Cd6S4TeSe (Cm) | r²SCAN (remark: doubtful: the cell and its end members may not have kept one structure) | enthalpy of mixing ΔH_mix from the C2/m end members Cd₃S₂Te and Cd₃S₂Se 5.726 meV atom⁻¹